First-principles data

C-type scandium sesquioxide, Mg_Sc–N_O center, charge +3, C1 symmetry, local vibrational mode: the highest of 2, mainly a stretch of O-N
functional: HSE06 at r2SCAN's lattice
remark: its lab check passed, but had no case like this
harmonic wavenumber ν̃: 1208 cm-1